Calculated properties

crystal & case & functional & remark & result \\
\hline
amorphous In-Ga mixed oxide with a molar In-to-Ga ratio of 1:5 & Ga atom (neighbours O at 1.84, 1.86, 1.86 and 1.90 Å; nearest metal Ga at 3.04 Å; 5.3 Å from the defect) at an O vacancy holding one H (charge 0; as H on metal; the missing O was bonded to 3 Ga; nearest metals Ga at 1.8 Å, Ga at 1.8 Å, Ga at 2.4 Å, Ga at 3.4 Å and Ga at 3.5 Å) & LAK on r2SCAN geometries & not checked against measurements; a learned potential made the glass; the isotropic part lacks core polarization; this form is never the stable one in HSE06 & ⁶⁹Ga Fermi-contact hyperfine constant 92.0 MHz; principal value of A(⁶⁹Ga) with the smallest magnitude 88.0 MHz; gallium-69 principal hyperfine parameter A of intermediate magnitude 88.0 MHz; ⁶⁹Ga hyperfine coupling A$_{zz}$ (largest-magnitude principal value) 101 MHz \\
cleavage of the SiHI$_2$–F bond in gas-phase SiHFI$_2$ & - & B2GP-PLYP-D3(BJ)//ωB97X-D3(BJ) & not checked against measurements & bond dissociation energy at 0 K 6.23 eV \\
the gas-phase dissociation Sn(SiH3)4⁺ → Sn(SiH3)3 + SiH3⁺ & - & ωB97M-V//ωB97X-D3(BJ) & not checked against measurements & energy of dissociation at 0 K 2.35 eV \\
yttrium-doped ZrO$_2$, monoclinic P21/c polymorph, 6.25% cation-site substitution, 1.56% of O sites vacant as compensation & 0% biaxial strain relative to the polar phase's (001) plane, lowest-energy orientation for this phase, one Zr$_{30}$Y$_2$O$_{63}$ SQS cell & PBEsol & not checked against measurements & pseudocubic lattice parameter, shortest axis 5.066 Å; middle pseudocubic lattice parameter 5.265 Å; longest edge of the pseudocubic cell 5.313 Å \\
amorphous Ga-Zn mixed oxide with a molar Ga-to-Zn ratio of 2:1 & O atom (bonded to 2 Ga and 1 Zn; 2.76 Å from the defect) (the higher in coupling of 2 such) at an O vacancy (charge 0; the missing O was bonded to 2 Ga and 2 Zn; nearest metals Ga at 1.4 Å, Ga at 1.6 Å, Zn at 2.1 Å, Zn at 2.6 Å and Ga at 3.4 Å) & r2SCAN & such values missed their lab check; a learned potential made the glass & C_Q (e²qQ/h) of ¹⁷O 6.29 MHz; quadrupolar asymmetry parameter η$_Q$ 0.35 \\
free-standing (101) slab of tetragonal (P42/nmc) ZrO$_2$ with 2 cation layers & indexing cell: 3.6 × 3.6 × 5.2 Å, in-plane lattice: relaxed, reference area: as cut, surfaces: bare & LDA on r2SCAN+rVV10 geometries & not checked against measurements & bulk energy difference ΔE, parent phase minus monoclinic (P21/c) phase 54.7 meV per cation \\
Y/Nb co-substituted Pca2₁ ZrO$_2$ (Y on 3.12% of cation sites, Nb on 3.12% of cation sites) & unstressed, one Zr$_{30}$YNbO$_{64}$ SQS, uniform polarization inversion, polar → tetragonal → reversed polar & r2SCAN+rVV10 & this method missed its lab check; real films switch at far lower fields & intrinsic E$_c$ from the steepest slope of the path (forward) 10.0 MV/cm; E$_c$,int from the path's maximum slope, backward direction 10.0 MV/cm \\
non-crystalline TiO$_2$ with 4.1 surface OH groups per square nanometer & reaction HfCl4 → HfCl4* (between the inhibitors) at a full inhibitor layer of trimethoxy(propyl)silane (bound by Si(nPr)(OMe)3 + H* → SiC5H13O2* + CH4O; 2.0 per nm²), 10 Pa gas pressure, 1.46 nm² cell & transition-state theory on ωB97M-V//r2SCAN+rVV10 & not checked against measurements; from a constrained structure, not a true saddle; one patch of a glass that a learned potential made; the top may be a constrained point on the way into the layer; with estimated vibrations & log10 of the forward rate constant from the adsorbed state (s⁻¹) at 250 °C 3.5 \\
reaction Ni(CH3N(CH3)CH2C(CH3)O)* → Ni* + CH3N(CH3)CH2C(CH3)O* on Ni-terminated δ-Ni2Si(100) (axes b < a < c) & - & RPBE//rev-vdW-DF2 & no saddle, as the path falls straight to the products & activation energy along the proposed path, from the adsorbed reactant 0.27 eV \\
amorphous Si$_3$N$_4$ with surface densities of 4.3 NH$_2$ and 4.3 NH per nm² & reaction N-H* + Zr(NMe2)4 → N-Zr(NMe2)3* + HNMe2 (Zr(NMe2)4 = tetrakis(dimethylamido)zirconium), 1.16 nm² periodic slab model & rev-vdW-DF2//r2SCAN+rVV10 & not checked against measurements; includes a surface proton's move; its edge-sharing tetrahedra may be unusually reactive; one patch of a glass that a learned potential made; the slab has a lower form & reaction energy before product desorption, relative to the separated reactants -0.79 eV; ΔE$_r$ for non-interacting reactants going to non-interacting products -0.27 eV; ΔE, separated reactants → separated products, annealed surface -0.92 eV; reaction energy for desorption of the gaseous product 0.53 eV \\
heavily doped InP (F-43m) with 3.12% substitution of P by Ge ([Ge] = 6.1×10²⁰ cm⁻³) & regular array of uncharged dopant atoms, r2SCAN+rVV10-optimized cell of the undoped host, spin-orbit effects omitted & TASK on r2SCAN geometries & not checked against measurements & theoretical host bandgap before doping 1.835 eV \\
amorphous oxide with a metal composition of In:Ga:Zn = 2:1:1 & In atom (bonded to 6 O at 2.15 to 2.27 Å), pristine, quenched model 7 & HSE06 on r2SCAN geometries & such values missed their lab check, which had only other elements; a learned potential made the glass & QCC C_Q for In-115 -148 MHz \\
second intermediate in the aqueous cleavage of the In-O bond of [In(OH)3-OSi(OH)3]⁻ (a cluster model of a silicate of In) by H2O2 (keeping its O-O bond) & 3 further explicit waters, etchant at 1 mol/L, a path on which the metal first binds the new group; at this point: with the bond whole and a new group other than water on the metal & B3LYP-D4/C-PCM & - & In-O bond distance (bond to the leaving group) 2.349 Å \\
Pd_5 cluster adsorbed on W(110) & non-reacted adsorption configuration & r2SCAN+rVV10 & this method missed its lab check & energy of the heaped or upright form less the flat-lying form 1.95 eV \\
3-atom nickel nucleus on the surface of monolayer WSe$_2$ & most stable structure located, not reacted with the substrate & PBEsol & the same calculation in r2SCAN+rVV10 missed its lab check; an atom lies within the surface; rests on an intact structure that is metastable against reacting with the surface; a cluster changed between flat and heaped in this method; the flat form isn't level & adatom detachment energy (one atom, final state an isolated adatom) 0.35 eV \\
W/Ta(4 ML)/W heterostructure with all layers bcc (110) & listed bottom to top, strain ≤ 2.7%, close-packed rows parallel & r2SCAN + Landauer transport & this method missed its lab check on sharp joins of pure metals; an idealized interface & ASR (area-specific resistance) 1.24 fΩ m²; average probability of electron reflection 49.3 %; Landauer G/A 0.3965 ×10¹⁵ S/m² \\
amorphous oxide with a metal composition of In:Ga:Zn = 3:1:1 & O atom (of a hydroxyl; neighbours Zn at 2.14 Å (which has 4 O), In at 2.16 Å (6 O), In at 2.22 Å (6 O); H at 1.005 Å; 1.0 Å from the defect) at interstitial H (charge -1; as a hydroxyl; nearest metals Zn at 2.5 Å, Ga at 2.5 Å, Zn at 2.5 Å, In at 2.6 Å and In at 2.8 Å) & LAK ΔSCF on r2SCAN geometries & a learned potential made the glass; it may ionize in a larger cell; metals trap two of the electrons, and in HSE06 such forms are almost never as stable as charge +1; includes a lasting rearrangement of the glass; without the cell's charged background, about 0.2 eV higher per unit of positive charge & XPS chemical shift ΔE$_b$ of the O 1s level relative to its mean in the defect-free film 0.82 eV \\
silyl-transfer reaction BCl$_3$ + SiHCl$_3$ → BCl$_2$SiCl$_3$ + HCl in the gas phase & - & ωB97X-D3(BJ) & - & S(TS) − S(separated reactants) at 298 K and 1 bar on the singlet spin surface -158.5 J/(mol K); ΔZPE‡ (singlet, relative to separated reactants) -5.8 kJ/mol \\
AlCl2I adsorbed on Al-terminated Al3Ti(110) & - & detailed balance with unit sticking on optB88-vdW//rev-vdW-DF2 & the same calculation in rev-vdW-DF2 missed its lab check on binding energies & log10 of the rate constant for desorption in s⁻¹ at 200 °C -5.1; log10 of the rate constant for desorption in s⁻¹ at 300 °C -1.3; log10 of the rate constant for desorption in s⁻¹ at 400 °C 1.4 \\
bare TiN(100) & reaction [CH3O]* + RuCp2 → C5H5* + [CH3O]Ru(C5H5)* (RuCp2 = bis(cyclopentadienyl)ruthenium) at a full inhibitor layer of trimethoxy(propyl)silane (bound by Si(nPr)(OMe)3 → SiC5H13O2* + CH3O*; 1.7 per nm²), less one molecule per cell,, 1.78 nm² cell, gas at 10 Pa & transition-state theory on rev-vdW-DF2//r2SCAN+rVV10 & not checked against measurements; from a constrained structure, not a true saddle; the constraint may raise the top; with estimated vibrations & log10 of the net rate per site in s⁻¹ at 150 °C, ignoring competing reactions -34.7; log10 of the net rate per site in s⁻¹ at 250 °C, ignoring competing reactions -28.0; log10 of the net rate per site in s⁻¹ at 350 °C, ignoring competing reactions -23.4 \\
the gas-phase dissociative ionization e⁻ + HfCp2(OH)2 → HfCp2(OH) + OH⁺ + 2 e⁻ & - & ωB97M-V//ωB97X-D3(BJ) & not checked against measurements & reaction threshold energy from thermochemistry at 0 K 17.83 eV \\
gaseous CdMe & name: methylcadmium & ωB97X-D3(BJ) & - & zero-point vibrational energy 0.930 eV; minimum harmonic frequency ω$_{min}$ 376 cm^-1; harmonic wavenumber of the highest-frequency mode 3177 cm^-1 \\
amorphous Ga-Zn oxide (Ga:Zn = 1:2) & Zn atom (bonded to 4 O; 3.32 Å from the defect) at interstitial H (charge +1; as a hydroxyl; nearest metals Zn at 2.5 Å, Zn at 2.7 Å, Zn at 2.8 Å, Ga at 2.8 Å and Ga at 3.1 Å) & LAK on r2SCAN geometries & such values missed their lab check; a learned potential made the glass; includes a lasting rearrangement of the glass & ⁶⁷Zn NMR quadrupolar coupling parameter C_Q 20.2 MHz \\
single aluminum adatom on suspended monolayer MoS$_2$ (1H polytype) without defects & at the relaxed adatom position & r2SCAN+rVV10 & - & q$_{Bader}$(Al) 1.02 e; shortest Al-S distance 2.56 Å; shortest Al-Mo distance 3.29 Å \\